{"formula": "InO", "sg": "No. 139", "xc": "self-consistent phonons (a learned potential corrected by r2SCAN+rVV10, on DFT's structure as the potential relaxed it when warm)", "vibrational free energy at 600 K from SCPH with an r2SCAN-corrected potential [meV atom⁻¹]": -88.6, "V(600 K) from SCPH with an ML potential corrected to r²SCAN [Å3/atom]": 18.29, "degree of anharmonicity at 600 K (SCPH, machine-learned potential corrected to r2SCAN+rVV10)": 0.317}
{"formula": "Ti4SnO10", "sg": "No. 2", "xc": "TASK", "computed difference between the minimum direct gap and the fundamental gap with the TASK functional [eV]": 0.00}
{"formula": "NiTiTeO6", "sg": "No. 149", "xc": "r2SCAN+U", "computed smallest valence-to-conduction band separation at the same k-point [eV]": 2.90, "computed energy gap including spin-orbit interaction [eV]": 2.64}
{"formula": "AgCd2AlSe4", "sg": "No. 121", "xc": "r2SCAN+rVV10", "mean atomic volume [Å3/atom]": 26.3}